DFT results

Calculations on the reaction [C3H7O]* + HfCl4 → Cl* + [C3H7O]HfCl3 at a full inhibitor layer of isopropanol (bound by iPrOH → C3H7O* + ½ H2; 4.0 per nm²) on bare W(110) surface (1.48 nm² supercell) with optB88-vdW//r²SCAN+rVV10 (remark: not checked against measurements; a higher saddle may lie on the way; an unconfirmed saddle) yield an apparent activation energy relative to the separated reactants of 0.74 eV and a transition-state energy relative to the adsorbed state of 1.23 eV. Calculations on the reaction Hf(MeCp)2Me(OMe) → Hf(MeCp)2(OMe)* + Me* (Hf(MeCp)2Me(OMe) = methoxo(methyl)bis(methylcyclopentadienyl)hafnium) at a full inhibitor layer of butanethiol (bound by BuSH → C4H9S* + ½ H2; 5.7 per nm²), less one molecule per cell, on bare Ru(0001) surface (1.57 nm² supercell) with rev-vdW-DF2//r²SCAN+rVV10 (remark: not checked against measurements; from a constrained structure, not a true saddle) yield an apparent activation energy relative to the separated reactants of 2.07 eV, a transition-state energy relative to the adsorbed state of 2.75 eV and an inhibitor-induced shift in transition-state energy (inhibited minus uninhibited surface, each at its best site) of 3.27 eV.